[r²SCAN+rVV10] clean Si(111)-2×2 with adatoms, band of the bend of SiH bonded to four Si (2 modes per cell) at the reacting site after the step SiH4(g) → SiH3* + H* (at an adatom and the nearest rest atom (bare Si and bare Si)), 1.5 nm² cell (remark: the product may have lower forms): harmonic wavenumber of the lowest mode in the band = 572 cm⁻¹, highest harmonic frequency in the band = 577 cm⁻¹
[r²SCAN+rVV10] α-quartz SiO2(0001) with 9.7 geminal silanols per nm², band of the O-H stretch of hydrogen-bonded OH bonded to Si (the lower in wavenumber of 2 such; 7 modes per cell), cell covering 1.4 square nanometres (remark: such values missed their lab check in r2SCAN+rVV10): harmonic wavenumber of the lowest mode in the band = 3401 cm⁻¹, highest harmonic frequency in the band = 3441 cm⁻¹